Calculated properties

With r2SCAN meta-GGA, we obtain for Cr substituting for Ti (next to 10 Pd and 4 Ti) in Ti3Pd5 [P4/mmm] (1 in 12) a substitution energy of 1.6 eV.
With GFN1-xTB (tight binding), we obtain for ordered Ga₀.₅Al₀.₅P₀.₂₅Sb₀.₂₅As₀.₅ [Pm, no. 6] a transverse speed of sound in a polycrystal of 2.538 km/s and an elastic Debye temperature of 295.1 K.
Calculations on a neutral selenium vacancy (VSe) in CaFeOSe [P2₁, no. 4] (32-atom supercell) with revTPSS (remark: doubtful) yield a net spin moment of the cell of 4 μB and a largest spin moment on one atom of 3.273 μB.
With r2SCAN meta-GGA, we obtain for a neutral O interstitial in LaCr2Si2C [P4/mmm] (24-atom cell, from the pure elements) (remark: doubtful: the cells may be in different spin or electronic states, so their differences needn't come from the stated change) a formation energy of -3.0 eV.
Calculations on a neutral Ca vacancy (4-fold site) in Ca2Pb [Pnma] (24-atom cell, Pb-rich) with BEEF-vdW (remark: doubtful: it includes the strain energy of another functional's geometry) yield a formation energy of 0.5 eV.
With HISS, we obtain for a neutral oxygen vacancy (Vac_O) (site 4 of 4) in Cs₂V₅O₁₃ [I4mm, no. 107] (40-atom supercell) a computed gap between filled and empty levels of 2.941 eV, a net spin moment of the cell of 2 μB and a largest spin moment on one atom of 0.757 μB.
Calculations on chromium replacing niobium (CrNb) in beta-Nb₂C [P3̄1m, no. 162] (1 in every 18 substituted) with DFT-LDA (remark: doubtful: it includes the strain energy of another functional's geometry) yield a substitution energy of 1.1 eV.
Calculations on neutral antisite palladium on the titanium sublattice (PdTi) in MgTiPd [P4/nmm, no. 129] (54-atom cell, μi = μi(pure element)) with MS0 (remark: doubtful: it includes the strain energy of another functional's geometry) yield a formation energy of 0.3 eV.